the (110) BaNb2O6 surface [No. 12] (10.8 Å film) was studied in DFT (PBEsol), where its electron affinity equals 2.9 eV.